Calculated properties

r²SCAN predicts that Pb2GeSi9C12 [P3m1] (remark: doubtful: it includes the strain energy of another functional's geometry) has an E<sub>mix</sub> (ref. PbSi<sub>3</sub>C<sub>4</sub> and GeSi<sub>3</sub>C<sub>4</sub>, both P-43m) of 7.146 meV atom⁻¹.